Within ωB97X-D3(BJ), the gas-phase protolysis Pt(CH3)2(cod) + HN(CH3)2 → Pt(N(CH3)2)(CH3)(cod) + CH4 (cod: 1,5-cyclooctadiene) is found to have a Pt-N distance (new bond in the first product) of 2.00 Å, a Pt-N Mayer bond order (new bond in the first product) of 0.74, a Hirshfeld charge on the Pt in the first product of 0.41 e, a H-C distance (new bond in the second product) of 1.10 Å and a H-C Mayer bond order (new bond in the second product) of 1.00.